Simulation summary

1. VS2 [Imma]: r²SCAN net magnetization 0.33 μB per atom